Calculated properties

compound & system & method & max. bond angle C-Cr-N [deg] \\
\hline
gaseous Cr(CO)5(NH3) & name: amminepentacarbonylchromium & ωB97X-D3(BJ) & 179 \\